First-principles data

[optB88-vdW] marcasite FeTe2 [Pnnm], (001) surface, 7.7 Å film (remark: doubtful: it includes the strain energy of another functional's geometry): γ_surf = 1.1 J/m2
[GGA-PBE] zinc tin oxide ZnSnO3 [No. 12], (100) face, slab thickness = 19.0 Å: γ_surf = 0.6 J/m2